Computed values

Sc$_2$O$_3$ (bixbyite), (111) surface, no adsorbates, reaction Sc(HCOO)* + HCOOH(g) → Sc(HCOO)2* + H* (on O) at a top Sc atom (originally bonded to 5 O), 1.67 nm² slab cell by r²SCAN+rVV10 (remark: not checked against measurements; a state may be metastable) → reaction energy for uptake of the ligand -1.45 eV
surface site with coordination number 5 on α-AlF$_3$(01$\bar{1}$2), reaction AlCl2* + F* + SiCl4(g) → AlCl3* + SiFCl3(g) at a top Al atom (originally bonded to 5 F), 1.92 nm² slab cell by RPBE//r²SCAN+rVV10 (remark: not checked against measurements; a state may be metastable) → reaction energy for uptake of the ligand 0.22 eV
amorphous-state HfOF$_2$, reaction Hf* + F* + Hhfac(g) → Hf(hfac)* + HF(g) at a top Hf atom (originally bonded to 6 F), 1.39 nm² slab cell by r²SCAN+rVV10 (remark: not checked against measurements; a state may be metastable; one site of one small amorphous model) → reaction energy for uptake of the ligand -0.31 eV
AlN(0001), with three F for every four top Al atoms, reaction Al* + F* + Hhfac(g) → Al(hfac)* + HF(g) at a top Al atom (originally bonded to 3 N and 3 F), 1.33 nm² slab cell by r²SCAN+rVV10 (remark: not checked against measurements; the polar slab has an unscreened field) → reaction energy for uptake of the ligand -1.75 eV
(110)-oriented rutile SnO$_2$ with a bare surface, reaction Sn(CH3COO)2* + CH3COOH(g) → Sn(CH3COO)3* + H* (on O) at a top Sn atom (originally bonded to 5 O), 1.29 nm² slab cell by r²SCAN+rVV10 (remark: not checked against measurements; a state may be metastable; sensitive to the slab's thickness) → reaction energy for uptake of the ligand -1.10 eV
F-terminated m-HfO$_2$($\bar{1}$11) (18.3 F nm⁻²), reaction HfBr* + F* + SiBr4(g) → HfBr2* + SiFBr3(g) at a top Hf atom (originally bonded to already come out onto the surface, 6.3 Å from its site, and has 6 F), reconstructed surface, 1.31 nm² cell by RPBE//r²SCAN+rVV10 (remark: not checked against measurements; the surface has many rebuilt forms, and lower ones may exist; the surface is metastable, as it has a lower form) → reaction energy for uptake of the ligand -0.06 eV
(110)-oriented rutile TiO$_2$ with a bare surface, reaction Ti* + Hacnac(g) → Ti(acnac)* + H* (on O) (acnac = 4-iminopent-2-en-2-olate) at a top Ti atom (originally bonded to 5 O), 1.15 nm² slab cell by r²SCAN+rVV10 (remark: not checked against measurements; a state may be metastable; sensitive to the slab's thickness) → reaction energy for uptake of the ligand -1.88 eV
fluorinated α-Al2O3(0001), with 10.2 F per nm², reaction AlBr2* + F* + SiBr4(g) → AlBr3* + SiFBr3(g) at a top Al atom (originally bonded to 3 F and 3 O), in a rebuilt form of the surface, 1.37 nm² cell by rev-vdW-DF2//r²SCAN+rVV10 (remark: not checked against measurements; a state may be metastable; the starting site has a lower form; the surface has many rebuilt forms, and lower ones may exist) → reaction energy for uptake of the ligand -0.04 eV